{"formula": "molybdenum mononitride", "sg": "P-6m2", "case": "no spin", "xc": "DFT (r2SCAN)", "theoretical density [g/cm3]": 9.12, "E_coh [eV atom⁻¹]": 5.69, "total density of states (TDOS) at E_F [per eV per atom]": 0.368, "experiment": "MoN (hexagonal): density = 9.18 g/cm³ (theoretical (full) density)"}
{"formula": "BeHF", "sg": "Aem2", "xc": "r²SCAN+rVV10", "theoretical density [g/cm3]": 1.61, "E_coh [eV atom⁻¹]": 4.13}
{"formula": "Ta2Mn3Fe", "sg": "P63/mmc", "xc": "DFT (r2SCAN)", "theoretical density [g/cm3]": 11.87, "E_coh [eV atom⁻¹]": 5.13, "total density of states (TDOS) at E_F [per eV per atom]": 0.723}
{"formula": "NaNbN2", "sg": "R-3m", "xc": "r²SCAN+rVV10", "theoretical density [g/cm3]": 5.06, "E_coh [eV atom⁻¹]": 5.41}
{"formula": "CaGaGe", "sg": "P63/mmc", "xc": "DFT (r2SCAN)", "theoretical density [g/cm3]": 4.56, "energy above the convex hull of competing phases [meV per atom]": -22, "E_coh [eV atom⁻¹]": 3.55, "total density of states (TDOS) at E_F [per eV per atom]": 0.24}
{"formula": "K2LiBN2", "sg": "I4/mmm", "xc": "DFT (r2SCAN)", "theoretical density [g/cm3]": 1.95, "energy above the convex hull of competing phases [meV per atom]": 87, "E_coh [eV atom⁻¹]": 3.78}
{"formula": "LaOS", "sg": "Cmce", "xc": "DFT (r2SCAN)", "theoretical density [g/cm3]": 5.29, "energy above the convex hull of competing phases [meV per atom]": -2, "E_coh [eV atom⁻¹]": 6.14}
{"formula": "iron oxyfluoride", "sg": "P31m", "xc": "r²SCAN+U", "theoretical density [g/cm3]": 4.63, "experiment": "FeOF (rutile, P42/mnm): density = 4.56 g/cm³ (X-ray density, X-ray cell)"}
{"formula": "EuGaSn", "sg": "P63/mmc", "xc": "DFT (r2SCAN)", "theoretical density [g/cm3]": 7.07, "energy above the convex hull of competing phases [meV per atom]": -37, "E_coh [eV atom⁻¹]": 3.43, "total density of states (TDOS) at E_F [per eV per atom]": 0.23}
{"formula": "NbMo2N2", "sg": "P63/mmc", "case": "no spin", "xc": "DFT (r2SCAN)", "theoretical density [g/cm3]": 8.98, "E_coh [eV atom⁻¹]": 6.17, "total density of states (TDOS) at E_F [per eV per atom]": 0.45}
{"formula": "BiTeF", "sg": "P3m1", "xc": "r²SCAN+D4", "theoretical density [g/cm3]": 7.83, "energy above the convex hull of competing phases [meV per atom]": 92}
{"formula": "Ra4CuO5", "sg": "I4/m", "xc": "r²SCAN+rVV10", "theoretical density [g/cm3]": 8.83, "energy above the convex hull of competing phases [meV per atom]": 261, "E_coh [eV atom⁻¹]": 4.54}
{"formula": "Zr2NiSb3", "sg": "P-4m2", "case": "no spin", "xc": "DFT (r2SCAN)", "theoretical density [g/cm3]": 7.73, "E_coh [eV atom⁻¹]": 4.47, "total density of states (TDOS) at E_F [per eV per atom]": 0.58}
{"formula": "Na2MgGaF7", "sg": "Imma", "xc": "DFT (r2SCAN)", "theoretical density [g/cm3]": 3.40, "energy above the convex hull of competing phases [meV per atom]": -3, "E_coh [eV atom⁻¹]": 4.40}
{"formula": "Mn5PdSn2", "sg": "P4/mmm", "xc": "DFT (r2SCAN)", "theoretical density [g/cm3]": 7.67, "energy above the convex hull of competing phases [meV per atom]": -1, "E_coh [eV atom⁻¹]": 3.53, "total density of states (TDOS) at E_F [per eV per atom]": 0.38}
{"formula": "Al3BP4", "sg": "P63mc", "xc": "DFT (r2SCAN)", "theoretical density [g/cm3]": 2.47, "energy above the convex hull of competing phases [meV per atom]": 146, "E_coh [eV atom⁻¹]": 4.35}